First-principles data

Ba4Ag3Ga [Pmm2]
functional: r²SCAN
number of electrons in occupied 4p states per Ga atom: 3.0
centroid of the occupied Ga 4p PDOS (E_F = 0): -1.14 eV

Tl10Hg3Cl16 [I4/m]
functional: r2SCAN+rVV10
number of electrons in occupied 6s states per Tl atom: 1.9
mean energy of the filled thallium 6s states measured from the valence band edge: -2.99 eV
number of electrons in occupied 6p states per Tl atom: 0.8
number of electrons in occupied 5d states per Hg atom: 9.9
mean energy of the filled mercury 5d states measured from the valence band edge: -5.78 eV
number of electrons in occupied 3p states per Cl atom: 5.5

Mg2Pd4Al3 [C2/m]
functional: r²SCAN
number of electrons in occupied 4d states per Pd atom: 9.5
centroid of the occupied Pd 4d PDOS (E_F = 0): -3.82 eV
number of electrons in occupied 3p states per Al atom: 2.5
centroid of the occupied Al 3p PDOS (E_F = 0): -3.55 eV

PbS [Cmcm]
functional: r2SCAN+rVV10
number of electrons in occupied 6s states per Pb atom: 1.9
mean energy of the filled lead 6s states measured from the valence band edge: -7.00 eV
number of electrons in occupied 6p states per Pb atom: 1.6
number of electrons in occupied 3p states per S atom: 4.7
mean energy of the filled sulfur 3p states measured from the valence band edge: -2.14 eV